Calculated properties

When a surface Al atom (bonded to 5 O, and to F of the adsorbate; 3.3 Å below the adsorbate-free surface's top heavy atom) beside reacted ClF3 (split into ClFO (with O from the slab, with no bond to the surface) and 2 × F (on Al)) on amorphous Al2O3 with 7.2 OH per nm² (coverage 0.90 per nm²) is calculated with HSE06 ΔSCF on r2SCAN+rVV10 geometries (remark: its lab check passed, but had no case like this; one small patch, and a learned potential made the glass; the surface is metastable, as it has a lower form; other products may be lower), the Al 2p3/2 relative binding energy (substrate line set to zero) is -0.04 eV.
We ran r2SCAN ΔSCF on r2SCAN+rVV10 geometries on a surface Al atom (bonded to 3 N, and to F of the adsorbate; 1.9 Å below the adsorbate-free surface's top heavy atom) beside reacted HF (split into F (on Al) and H (on N)) on AlN(0001) with NH2 (θ = 3/4) and NH3 (θ = 1/4) coadsorbed on separate top-layer Al atoms (θ = 1.00 nm⁻²) (remark: its lab check passed, but had no case like this; the slab has an unscreened polarization field; the slab's own field lowers the top's lines by roughly 0.55 eV against the substrate's; other products may be lower) and found that its Al 2p3/2 relative binding energy (substrate line set to zero) is 0.03 eV and its initial-state contribution to the Al 2p3/2 core-level shift relative to the substrate peak is -0.29 eV.
When an Al atom (bonded to O and 2 C, and to 3 Ru of the surface) of intact adsorbed AlMe2(OiPr) on bare Ru(0001) (coverage 0.99 per nm²) is calculated with PBEsol ΔSCF on r2SCAN+rVV10 geometries (remark: not checked against measurements; at best metastable, as a reacted form is lower), the core-level Al 2p3/2 binding-energy shift (relative to Al bonded to O and 2 C in gaseous AlMe2(OiPr), after adding the adsorbate-free surface's work function) is -1.43 eV.
When a surface Al atom (bonded to 6 Ni and 4 Al, and to F of the adsorbate; 0.1 Å above the adsorbate-free surface's top heavy atom; Al-Ni 2.46 to 2.62 Å, Al-Al 2.88 to 3.01 Å, Al-adsorbate F 1.70 Å; one of 2 alike) beside reacted SF6 (split into F3S (on Ni) and 3 × F (on Al)) on NiAl(110) (clean surface) (θ = 1.08 nm⁻²) is calculated with r2SCAN ΔSCF on r2SCAN+rVV10 geometries (remark: its lab check passed, but had no case like this; other products may be lower), the Al 2p3/2 relative binding energy (substrate line set to zero) is 0.35 eV, the initial-state contribution to the Al 2p3/2 core-level shift relative to the substrate peak is 0.23 eV and the final-state contribution to the Al 2p3/2 core-level shift relative to the substrate peak is 0.12 eV.